DFT results

Formula	Space group	System	Method	Energy relative to the unstrained cell [meV/atom]	Uniaxial stress, positive in tension [GPa]
SrCa3Cu4	P3m1	+2% uniaxial strain along [1-100], other dimensions held	PET-OMAD-S (machine-learned potential)	2.038	1.206
In2Mg	I4/mmm, #139	ε_[110] = +3%, uniaxial	MACE-MPA-0 (machine-learned potential)	1.423	0.596